Relaxed structures from a DFT study of these cases:
- an O vacancy with added N near the interface of amorphous ZrO2 on amorphous Al2O3
- an O vacancy near the interface of amorphous ZrO2 on amorphous Al2O3

They can include metastable forms and reference structures, such as a clean host or a free molecule. Learned potentials proposed many of the starting structures, and made any amorphous part.

A periodic cell (Al52NO157Zr40, charge +4, net moment 1 μB), relaxed in HSE06:
250
Lattice="11 0 0 0 11 0 0 0 23.5601" pbc="T T T"
O 0.789 4.512 0.152
Zr 0.043 6.525 0.208
Zr 1.209 9.464 0.201
Zr 4.713 2.202 0.361
O 2.383 0.126 0.499
O 9.688 3.052 0.52
O 3.926 5.37 0.493
O 6.916 7.208 0.466
Zr 8.168 1.761 0.698
Zr 7.902 8.884 0.984
Zr 4.449 10.004 1.046
O 9.753 8.012 1.066
O 8.537 10.889 1.312
O 1.288 7.738 1.405
O 7.477 5.005 1.507
O 4.306 7.711 1.495
O 0.953 1.911 1.642
O 6.233 9.794 1.802
O 4.296 1.003 1.946
Zr 5.447 5.73 1.884
O 5.041 3.619 1.986
Zr 0.04 3.749 2.148
O 10.249 5.647 2.056
O 0.581 10.066 2.189
O 6.899 1.575 2.342
Zr 2.078 0.548 2.703
O 3.202 9.776 2.71
Zr 10.659 8.385 2.851
O 8.482 9.061 3.092
Zr 8.434 5.402 3.226
O 1.599 4.154 3.274
O 6.745 6.739 3.302
Zr 3.077 7.843 3.324
O 3.954 6.004 3.424
Zr 7.425 10.849 3.365
Zr 5.265 2.282 3.466
O 9.56 3.643 3.593
O 1.207 7.303 3.878
O 9.149 0.862 4.013
O 3.345 1.536 4.055
O 7.028 3.987 4.093
O 9.461 7.045 4.238
O 6.048 9.551 4.428
Zr 2.854 4.715 4.647
O 1.16 0.525 4.67
O 4.557 3.69 4.742
O 6.667 1.394 4.841
Zr 7.508 8.015 4.76
Zr 8.367 2.597 4.944
O 10.833 9.148 4.866
O 3.56 8.216 5.288
Zr 10.26 10.977 5.4
Zr 0.118 7.228 5.619
O 8.408 9.901 5.64
O 7.515 6.119 5.668
Zr 2.582 1.325 5.877
Zr 5.996 4.659 5.874
O 1.65 5.829 5.945
O 2.015 3.251 6.046
Zr 4.938 9.434 6.169
O 10.031 2.073 6.273
O 4.391 0.417 6.364
O 10.189 5.566 6.405
O 4.182 5.663 6.394
O 7.766 3.679 6.564
O 6.603 8.39 6.627
Zr 0.558 4.23 7.147
O 5.11 3.124 7.191
O 1.131 8.124 7.202
Zr 2.95 6.863 7.345
O 1.797 0.307 7.541
Zr 8.415 5.524 7.491
O 10.106 10.572 7.468
Zr 7.968 9.681 7.617
O 7.865 0.96 7.843
Zr 5.822 1.333 7.795
O 6.391 5.366 7.895
O 8.994 7.833 7.893
O 3.768 8.658 7.937
O 5.931 10.259 8.132
Zr 9.729 1.794 8.323
O 0.839 2.659 8.432
O 9.704 4.001 8.381
O 1.452 5.54 8.442
Zr 0.75 9.745 8.358
Zr 5.09 4.305 8.887
O 4.032 0.875 9.085
O 3.831 6.07 9.222
Zr 2.058 1.406 9.447
O 5.979 2.484 9.531
O 8.402 5.894 9.516
O 10.996 0.544 9.629
Zr 4.258 9.777 9.582
O 3.26 3.346 9.714
O 8.484 9.751 9.752
O 2.144 10.264 9.911
Zr 9.267 7.724 9.979
O 0.235 8.533 9.992
Zr 2.152 4.944 10.205
O 9.279 2.349 10.303
O 5.755 8.428 10.257
Zr 9.354 4.459 10.549
O 5.432 4.76 10.83
O 0.506 4.063 10.939
Zr 4.794 1.838 11.045
Zr 4.697 6.865 11.031
O 3.415 8.549 11.123
O 5.37 10.93 11.056
O 10.214 6.332 11.168
Zr 7.088 9.78 11.27
Zr 9.985 0.7 11.381
O 2.774 1.538 11.465
O 8.142 8.01 11.608
Zr 1.457 8.985 11.591
O 2.712 6.136 11.725
O 8.071 0.504 12.027
O 8.046 4.429 12.045
O 10.792 10.03 12.257
O 0.302 1.792 12.424
Al 6.249 4.525 12.448
O 6.027 6.489 12.467
Al 0.459 3.546 12.599
O 5.85 2.477 12.66
Al 10.335 6.528 12.908
O 0.867 7.458 13.026
Al 2.155 1.438 13.181
O 4.407 4.396 13.227
Al 7.307 7.476 13.185
O 6.768 9.23 13.193
O 10.395 4.776 13.294
O 1.96 10.349 13.3
O 1.908 3.356 13.537
Al 2.422 6.682 13.586
Al 8.15 1.204 13.669
N 3.948 5.464 13.748
O 3.849 0.883 13.84
O 8.814 6.719 13.842
Al 8.601 4.557 14.033
Al 0.213 10.523 14.035
O 9.691 0.483 14.13
O 3.429 8.127 14.085
Al 5.362 1.704 14.214
O 8.869 2.75 14.176
O 6.826 4.544 14.164
Al 3.437 10.061 14.398
O 6.749 0.594 14.545
O 1.04 1.196 14.845
O 4.555 5.746 14.928
Al 6.742 9.772 14.873
O 6.61 7.47 14.979
Al 10.323 2.055 15.091
Al 1.614 4.083 15.147
O 1.928 5.853 15.183
Al 4.804 7.654 15.193
O 5.027 9.564 15.338
Al 5.692 4.451 15.445
O 10.9 9.577 15.448
O 10.943 3.717 15.599
O 5.29 2.736 15.65
O 8.218 9.259 15.72
O 8.578 5.105 15.908
Al 8.263 7.317 15.902
O 2.979 10.705 15.985
O 2.545 3.075 16.195
Al 2.216 1.264 16.257
O 10.018 7.065 16.354
Al 9.378 10.415 16.508
O 9.842 1.23 16.556
Al 10.304 5.186 16.621
O 4.231 7.321 16.828
Al 0.078 8.411 16.762
Al 2.384 6.293 16.997
O 5.972 4.903 17.115
Al 4.307 10.248 17.191
Al 5.621 2.28 17.398
O 1.655 7.908 17.388
O 7.348 2.847 17.523
Al 7.761 4.723 17.527
O 0.811 5.494 17.502
O 5.372 0.602 17.589
O 7.458 7.053 17.554
O 8.051 0.038 17.689
Al 8.647 1.685 17.747
O 10.349 9.679 17.824
Al 5.687 7.507 17.879
O 2.49 1.474 17.95
Al 2.634 3.31 18.008
O 3.259 5.107 18.022
O 5.589 9.232 17.983
O 9.646 4.406 18.129
O 3.015 10.039 18.445
O 4.472 3.087 18.553
Al 4.951 4.906 18.631
Al 6.821 10.296 18.707
Al 2.152 8.638 18.919
O 1.212 3.534 19.108
Al 0.215 5.041 19.209
O 9.246 2.036 19.325
O 7.677 5.126 19.283
O 5.363 6.546 19.285
Al 8.076 6.991 19.379
Al 10.702 10.359 19.425
Al 2.675 0.482 19.488
O 7.636 8.873 19.522
O 9.796 6.886 19.634
O 0.855 0.62 19.763
Al 8.86 3.827 19.783
O 0.705 8.982 19.873
O 6.698 0.409 20.192
O 1.143 6.218 20.238
O 3.068 7.895 20.194
Al 0.967 2.313 20.373
O 5.32 4.407 20.411
O 2.737 2.01 20.456
Al 8.275 1.231 20.64
Al 3.957 3.211 20.632
Al 0.03 7.548 20.636
O 9.431 10.719 20.551
O 10.313 4.193 20.739
O 3.735 10.639 20.788
O 7.817 2.977 20.952
Al 2.717 6.306 21.048
Al 5.824 6.075 21.06
O 7.329 7.024 21.097
Al 7.282 8.765 21.243
Al 4.017 8.887 21.336
Al 5.305 0.265 21.407
O 2.986 4.538 21.382
O 5.062 2.207 21.607
O 5.695 9.384 21.601
Al 6.403 3.448 21.772
O 4.436 6.938 21.874
O 0.492 2.406 22.107
Al 9.514 10.593 22.306
O 8.476 1 22.416
O 6.487 5.066 22.442
O 0.123 8.078 22.357
Al 10.393 3.843 22.555
O 8.357 9.277 22.558
O 2.074 6.408 22.783
O 9.445 5.493 22.922
O 3.225 8.884 23.045
O 0.079 10.919 23.013
Al 2.556 4.549 23.146
O 5.16 0.306 23.212
O 6.616 2.73 23.44
O 2.835 2.774 23.442
Al 7.753 5.755 23.422
Al 1.344 1.545 23.454
Al 3.609 7.08 23.501

A periodic cell (Al52NO157Zr40, charge +3), relaxed in HSE06:
250
Lattice="11 0 0 0 11 0 0 0 23.5601" pbc="T T T"
Al 3.328 7.077 0.077
O 0.706 4.471 0.188
Zr 0.024 6.514 0.188
Zr 1.118 9.411 0.344
Zr 4.613 2.153 0.37
O 7.147 7.295 0.434
O 9.595 3.071 0.544
O 2.302 0.101 0.565
O 3.745 5.348 0.571
Zr 8.134 1.756 0.796
O 10.132 8.25 1.065
Zr 8.082 8.907 1.053
Zr 4.548 9.919 1.078
O 1.683 7.524 1.363
O 4.399 7.671 1.448
O 7.421 5.012 1.532
O 8.638 10.927 1.462
O 0.86 1.896 1.665
O 6.364 9.777 1.761
O 4.393 0.963 1.949
Zr 5.342 5.673 1.887
O 5.008 3.566 1.987
O 10.245 5.829 2.123
Zr 0.042 3.745 2.163
O 0.765 9.805 2.365
O 7.02 1.559 2.599
Zr 2.083 0.485 2.687
O 3.352 9.749 2.738
Zr 10.694 8.05 3.059
O 8.564 8.918 3.114
Zr 2.997 7.801 3.186
O 1.572 4.187 3.26
Zr 8.346 5.354 3.281
O 3.935 6.021 3.402
O 6.695 6.69 3.356
Zr 5.26 2.262 3.505
O 9.523 3.612 3.542
Zr 7.597 10.773 3.473
O 3.387 1.404 4.045
O 1.295 7.112 3.975
O 7.02 3.933 4.136
O 9.193 0.822 4.225
O 1.043 0.707 4.426
O 9.42 6.952 4.381
O 6.117 9.584 4.417
O 4.466 3.722 4.659
Zr 2.752 4.818 4.697
Zr 7.505 7.94 4.829
Zr 8.453 2.567 5.027
O 10.907 8.949 4.99
O 6.622 1.439 5.174
O 3.579 8.297 5.331
Zr 10.5 10.819 5.487
O 8.484 9.794 5.566
O 7.482 6.037 5.709
Zr 2.49 1.315 5.817
Zr 5.907 4.668 5.841
O 1.982 3.252 5.941
Zr 10.891 7.085 6.067
Zr 4.988 9.613 6.128
O 10.048 5.13 6.193
O 1.589 5.802 6.168
O 4.184 5.774 6.22
O 10.122 2.167 6.347
O 4.301 0.524 6.374
O 7.556 3.492 6.645
O 6.612 8.425 6.656
O 1.427 10.882 6.765
Zr 3.091 7.226 7.024
O 4.934 3.266 7.135
Zr 0.44 3.966 7.086
Zr 6.04 1.583 7.374
O 1.215 8.076 7.372
Zr 8.408 5.356 7.508
O 9.428 7.41 7.545
Zr 7.976 9.773 7.539
O 10.071 10.441 7.492
O 8.014 0.887 7.738
O 6.367 5.398 7.927
O 3.895 8.876 7.897
O 5.986 10.508 7.913
O 0.895 2.27 8.309
Zr 9.804 1.619 8.407
O 9.602 3.757 8.41
Zr 0.869 9.853 8.409
O 0.669 5.429 8.512
Zr 5.047 4.307 8.872
O 4.193 1.246 9.144
O 6.325 2.61 9.194
O 3.029 3.699 9.235
O 3.841 6.226 9.198
O 8.612 5.841 9.505
O 8.498 9.318 9.491
Zr 4.392 10.168 9.471
O 2.315 10.712 9.55
O 10.83 0.245 9.674
Zr 2.244 1.805 9.796
Zr 1.956 5.264 9.915
Zr 9.578 7.558 9.951
O 0.481 8.511 10.126
O 5.801 8.573 10.129
O 9.473 2.256 10.42
Zr 9.616 4.312 10.473
O 0.75 3.8 10.713
O 5.774 0.002 10.824
Zr 5.464 1.979 10.931
O 5.433 4.202 10.931
Zr 4.552 7.246 10.902
O 3.509 9.032 11.11
O 10.553 6.126 11.198
Zr 7.308 9.664 11.169
O 2.414 6.842 11.304
Zr 10.278 0.709 11.518
O 3.526 1.934 11.514
O 8.504 7.939 11.602
O 8.26 0.355 11.883
O 1.146 1.644 11.861
O 8.223 4.386 11.903
O 2.863 4.736 11.867
Zr 1.536 8.833 11.9
Al 6.523 4.807 12.148
O 6.199 6.572 12.074
Al 1.436 3.593 12.344
N 3.108 6.036 12.287
O 10.943 9.979 12.417
O 6.396 2.18 12.771
Al 2.675 1.316 12.992
Al 10.693 6.227 12.972
Al 7.516 7.366 13.079
O 6.939 9.124 13.111
O 0.991 7.435 13.316
Al 8.053 1.438 13.368
O 0.476 4.678 13.354
O 2.084 10.53 13.403
O 8.998 6.267 13.649
O 9.924 0.963 13.669
O 4.205 0.69 13.783
O 2.248 2.913 13.758
O 6.572 4.675 13.936
Al 2.665 6.655 14.063
O 3.465 8.271 14.109
Al 0.303 10.737 14.147
O 8.694 2.913 14.241
Al 8.323 4.63 14.216
Al 5.584 1.625 14.293
Al 3.581 10.091 14.459
O 7.013 0.557 14.573
O 4.328 5.96 14.656
Al 6.832 9.793 14.757
O 6.753 7.317 14.855
Al 1.431 4.016 15.011
Al 10.17 2.166 15.098
O 0.782 1.19 15.2
Al 4.912 7.63 15.169
Al 5.373 4.697 15.257
O 5.175 9.541 15.334
O 1.882 5.756 15.383
O 10.715 9.67 15.401
O 5.195 2.905 15.46
O 10.75 3.801 15.641
O 8.14 9.222 15.797
O 8.345 5.192 15.979
O 3.004 10.781 15.975
Al 8.125 7.366 16.087
Al 2.138 1.311 16.323
O 2.327 3.156 16.299
O 9.423 1.218 16.384
O 9.9 7.094 16.358
Al 9.233 10.42 16.566
Al 10.131 5.187 16.686
Al 10.989 8.465 16.686
O 4.36 7.469 16.829
O 5.768 4.904 17.041
Al 2.09 6.197 17.116
Al 5.409 2.473 17.25
Al 4.302 10.332 17.216
O 5.196 0.804 17.281
O 1.561 7.909 17.348
O 7.153 2.861 17.501
Al 7.55 4.658 17.528
O 0.562 5.523 17.648
Al 8.386 1.649 17.731
O 7.329 7.162 17.681
O 10.298 9.713 17.81
O 7.967 10.954 17.839
O 2.416 1.496 18.021
Al 5.6 7.665 18.02
Al 2.481 3.342 18.07
O 9.442 4.353 18.129
O 3.101 5.2 18.154
O 5.537 9.403 18.211
O 2.947 10.045 18.426
O 4.336 3.175 18.573
Al 4.831 4.996 18.641
Al 2.091 8.634 18.896
Al 6.916 10.173 18.967
O 1.076 3.532 19.188
O 9.03 2.033 19.294
Al 0.036 5.037 19.319
O 7.507 5.098 19.273
O 5.28 6.597 19.366
Al 10.646 10.359 19.425
Al 2.627 0.461 19.51
Al 7.97 6.905 19.482
O 9.704 6.769 19.706
O 7.645 8.768 19.744
O 0.807 0.593 19.809
Al 8.711 3.8 19.776
O 0.611 8.944 19.827
O 2.979 7.884 20.198
O 6.652 0.38 20.296
O 1.063 6.189 20.256
Al 0.944 2.278 20.421
O 2.699 1.98 20.497
O 5.267 4.416 20.453
Al 3.922 3.196 20.611
Al 10.969 7.523 20.634
O 9.389 10.766 20.554
Al 8.206 1.253 20.711
O 10.146 4.182 20.767
O 3.691 10.587 20.797
O 7.747 2.995 21.048
Al 2.643 6.272 21.044
Al 5.675 6.046 21.169
O 7.251 6.89 21.226
Al 5.235 0.214 21.443
O 2.927 4.495 21.382
Al 3.924 8.829 21.403
Al 7.224 8.629 21.462
O 5.002 2.195 21.632
O 5.63 9.303 21.684
Al 6.32 3.429 21.866
O 4.285 6.91 21.949
O 0.404 2.393 22.125
O 0.087 8.043 22.339
Al 9.52 10.619 22.298
O 8.462 1 22.489
Al 10.299 3.821 22.573
O 6.32 5.037 22.604
O 8.401 9.29 22.599
O 1.936 6.315 22.728
O 9.413 5.49 22.961
Al 2.466 4.498 23.143
O 3.112 8.869 23.088
O 0.059 10.912 23.058
O 5.084 0.269 23.215
Al 7.711 5.739 23.433
Al 1.239 1.492 23.485
O 6.551 2.646 23.517
O 2.736 2.727 23.458

A periodic cell (Al52NO157Zr40, charge +2, net moment 1 μB), relaxed in HSE06:
250
Lattice="11 0 0 0 11 0 0 0 23.5601" pbc="T T T"
Al 3.49 7.067 0.006
O 0.733 4.492 0.206
Zr 0.038 6.527 0.247
Zr 4.633 2.195 0.414
Zr 1.094 9.432 0.375
O 3.839 5.344 0.534
O 7.086 7.217 0.518
O 2.295 0.108 0.551
O 9.604 3.077 0.567
Zr 8.127 1.768 0.801
Zr 8.028 8.872 1.031
O 10.044 8.232 1.071
Zr 4.499 9.956 1.085
O 8.586 10.909 1.397
O 1.496 7.574 1.509
O 4.36 7.679 1.471
O 7.432 4.969 1.604
O 0.878 1.929 1.658
O 6.314 9.764 1.747
O 4.351 0.981 1.967
O 5.013 3.583 2.019
Zr 5.379 5.695 1.954
O 10.236 5.794 2.146
Zr 0.039 3.765 2.214
O 0.687 9.888 2.344
O 6.969 1.558 2.555
Zr 2.066 0.525 2.7
O 3.287 9.757 2.733
Zr 10.711 8.075 3.056
O 8.513 8.916 3.098
Zr 2.984 7.808 3.239
O 1.576 4.211 3.291
Zr 8.351 5.349 3.382
O 3.917 6.038 3.419
O 6.663 6.683 3.394
Zr 7.548 10.766 3.426
Zr 5.248 2.287 3.558
O 9.521 3.61 3.591
O 9.159 0.783 4.126
O 3.366 1.447 4.062
O 6.991 3.907 4.149
O 1.303 7.091 4.066
O 1.02 0.758 4.41
O 9.451 6.976 4.381
O 6.102 9.592 4.408
O 4.443 3.764 4.682
Zr 2.734 4.853 4.758
Zr 7.52 7.964 4.845
Zr 8.441 2.502 5.022
O 10.926 8.979 4.95
O 6.597 1.422 5.155
O 3.575 8.352 5.34
Zr 10.467 10.863 5.476
O 7.598 5.989 5.637
O 8.49 9.78 5.572
Zr 2.445 1.374 5.832
Zr 5.924 4.715 5.847
O 1.955 3.314 5.999
Zr 10.96 7.136 6.072
Zr 4.986 9.681 6.123
O 4.227 5.854 6.228
O 10.04 1.958 6.273
O 10.232 5.149 6.282
O 1.676 5.873 6.292
O 4.25 0.572 6.396
O 7.63 3.491 6.647
O 6.606 8.429 6.643
O 1.356 10.958 6.75
O 5.006 3.328 7.117
Zr 3.125 7.3 7.068
Zr 0.645 4.156 7.387
O 1.246 8.183 7.352
Zr 6.041 1.64 7.459
Zr 8.491 5.297 7.482
Zr 7.969 9.786 7.547
O 10.055 10.424 7.492
O 9.478 7.363 7.575
O 7.971 0.873 7.744
O 6.394 5.455 7.849
O 3.917 8.96 7.912
O 5.968 10.524 7.882
Zr 9.82 1.593 8.335
O 0.927 2.322 8.403
O 9.752 3.791 8.426
Zr 0.883 9.957 8.446
O 0.774 5.684 8.713
O 3.028 3.967 8.869
Zr 5.072 4.408 8.862
O 4.392 1.423 9.073
O 6.44 2.829 9.213
O 3.889 6.409 9.319
O 8.516 9.21 9.45
O 2.391 10.911 9.418
O 8.522 5.783 9.472
Zr 4.424 10.283 9.454
O 10.766 0.269 9.69
Zr 2.458 2.043 9.784
Zr 9.62 7.412 9.846
Zr 2.103 5.464 10.075
O 0.507 8.485 10.101
O 9.07 2.103 10.161
O 5.796 8.66 10.178
Zr 9.176 4.112 10.607
O 5.956 0.07 10.684
Zr 5.67 2.039 10.941
O 1.751 3.743 10.889
O 5.051 4.202 10.972
Zr 4.539 7.422 11.011
O 10.508 5.858 11.12
O 3.436 9.15 11.061
Zr 7.432 9.671 11.141
Zr 10.254 0.978 11.501
O 3.746 1.74 11.484
O 8.544 7.814 11.544
O 1.296 1.464 11.748
O 7.622 4.277 11.726
O 2.595 6.755 11.655
Zr 1.462 8.894 11.863
O 8.287 0.344 11.963
O 10.318 3.1 12.078
O 6.065 6.596 12.178
O 10.935 10.105 12.349
Al 1.031 3.322 12.391
Al 5.995 4.8 12.362
Al 10.657 6.155 12.846
Al 2.739 1.252 12.895
O 6.388 2.091 12.882
Al 7.548 7.28 12.996
O 7.046 9.055 13.054
O 0.769 7.509 13.211
O 0.954 4.966 13.263
Al 8.075 1.347 13.479
N 4.059 5.361 13.476
O 8.983 6.046 13.542
O 2.086 10.434 13.456
Al 2.358 6.497 13.579
O 2.171 2.839 13.672
O 4.187 0.606 13.813
O 9.91 0.913 13.755
O 3.433 8.051 14.007
O 6.571 4.532 14.064
Al 0.287 10.71 14.106
Al 5.593 1.462 14.337
Al 8.301 4.538 14.299
O 8.643 2.836 14.378
Al 3.573 9.981 14.452
O 7.015 0.413 14.64
Al 6.855 9.626 14.716
O 4.506 5.688 14.751
O 6.785 7.277 14.817
Al 1.579 4.091 14.932
Al 10.233 2.15 15.096
Al 4.841 7.544 15.087
O 0.826 1.145 15.201
O 5.167 9.373 15.169
O 2.044 5.825 15.297
Al 5.522 4.402 15.445
O 10.713 9.659 15.401
O 10.828 3.867 15.463
O 5.266 2.639 15.663
O 8.148 9.173 15.834
O 8.382 5.163 16.011
O 3.141 10.791 16.012
Al 8.135 7.336 16.08
O 2.396 3.162 16.239
Al 2.186 1.319 16.275
O 9.92 7.074 16.323
O 9.544 1.228 16.443
Al 10.225 5.203 16.631
Al 9.25 10.414 16.559
O 4.285 7.257 16.748
Al 0.004 8.455 16.678
Al 2.28 6.27 17.01
O 5.837 4.835 17.128
O 1.583 7.933 17.361
Al 4.187 10.374 17.405
Al 5.514 2.321 17.474
O 7.235 2.844 17.612
Al 7.631 4.678 17.596
O 0.686 5.543 17.558
O 7.305 7.09 17.645
O 5.339 0.645 17.782
Al 8.513 1.659 17.773
O 10.302 9.692 17.817
O 7.981 10.995 17.806
Al 5.552 7.554 17.936
O 2.502 1.498 17.982
Al 2.523 3.357 18.023
O 9.542 4.392 18.131
O 3.151 5.158 18.116
O 5.421 9.272 18.097
O 2.827 10.064 18.502
O 4.367 3.132 18.623
Al 4.846 4.94 18.685
Al 6.713 10.311 18.797
Al 2.016 8.62 18.947
O 1.106 3.537 19.121
Al 0.118 5.054 19.233
O 9.146 2.037 19.34
O 7.587 5.122 19.323
O 5.266 6.563 19.333
Al 7.957 6.994 19.449
Al 10.614 10.371 19.432
Al 2.563 0.514 19.549
O 7.528 8.879 19.592
O 9.685 6.867 19.681
O 0.751 0.655 19.766
Al 8.782 3.816 19.814
O 0.579 8.976 19.895
O 1.06 6.226 20.248
O 2.97 7.911 20.224
O 6.636 0.403 20.291
Al 0.864 2.345 20.413
O 2.634 2.026 20.517
O 5.256 4.424 20.476
O 9.37 10.746 20.582
Al 8.211 1.238 20.704
Al 3.885 3.211 20.659
Al 10.933 7.535 20.672
O 10.241 4.176 20.767
O 3.663 10.648 20.808
O 7.748 2.985 21.004
Al 5.735 6.072 21.145
Al 2.635 6.304 21.07
O 7.228 7.024 21.146
Al 7.194 8.765 21.322
O 2.901 4.531 21.396
Al 3.904 8.892 21.403
Al 5.222 0.268 21.458
O 4.993 2.216 21.637
O 5.596 9.368 21.667
Al 6.337 3.441 21.845
O 4.334 6.924 21.918
O 0.401 2.397 22.148
Al 9.48 10.617 22.336
O 0.081 8.026 22.374
O 8.447 1.022 22.485
O 6.44 5.062 22.53
Al 10.33 3.837 22.614
O 8.337 9.29 22.574
O 1.991 6.369 22.791
O 9.426 5.485 22.98
O 3.129 8.865 23.103
O 0.035 10.904 23.064
O 5.08 0.308 23.234
Al 2.491 4.524 23.175
Al 1.257 1.513 23.49
O 2.759 2.75 23.459
O 6.559 2.687 23.502
Al 7.743 5.686 23.531
